DFT results

compound & symmetry & case & theory & remark & ΔE$_f$ [eV] \\
\hline
ZrHfH$_4$ & C2/m, no. 12 & neutral Hf$_\text{Zr}$, 24-atom cell, from the pure elements & PBE & - & 0.3 \\
TiHf$_3$S$_8$ & P2/m, no. 10 & neutral Ti$_\text{i}$, 24-atom cell, from the pure elements & r2SCAN+D3(BJ) & doubtful & -2.1 \\
ScZnAlO4 & Imma & neutral Sc-on-Al antisite, 28-atom cell, from the pure elements & LDA & doubtful & -0.9 \\
Co3NiSi8 & I4/mmm & neutral Si-on-Co antisite (site 2 of 2), 24-atom cell, from the pure elements & MACE-MPA-0 (machine-learned potential) & - & 3.2 \\
EuFe$_2$As$_2$ (europium iron arsenide) & I4/mmm, no. 139 & neutral v$_\text{As}$, 25-atom cell, from the pure elements & r2SCAN+rVV10 & doubtful: it includes the strain energy of another functional's geometry & 1.8 \\
AlGaO3 & P-1 & neutral O vacancy (4-fold site), 30-atom cell, from the pure elements & rVV10 & doubtful: it includes the strain energy of another functional's geometry & 4.7 \\
C & I41/amd & neutral H interstitial, under -1% of biaxial strain in the (001) plane, 32-atom cell, from the pure elements & MACE-MPA-0 (machine-learned potential) & - & 3.8 \\
Hf2V2GeSi & P4mm & neutral H interstitial, 24-atom cell, from the pure elements & SevenNet-0 (machine-learned potential) & - & 0.0 \\
Sn$_2$CGe & R3m, no. 160 & neutral v$_\text{Sn}$ (3-fold site), 28-atom cell, from the pure elements & r2SCAN & doubtful: it includes the strain energy of another functional's geometry & 2.6 \\
O3-type sodium thiochromite & - & neutral v$_\text{Cr}$, 28-atom cell, from the pure elements & WC & doubtful: it includes the strain energy of another functional's geometry & 3.9 \\
CaSrBr$_4$ & R-3m, no. 166 & neutral v$_\text{Sr}$, 24-atom cell, from the pure elements & PW91 & doubtful: it includes the strain energy of another functional's geometry & 8.0 \\
4H-SiC & P63mc & neutral C-on-Si antisite (site 2 of 2), 32-atom cell, C-rich & PET-OMat-S (machine-learned potential) & - & 3.2 \\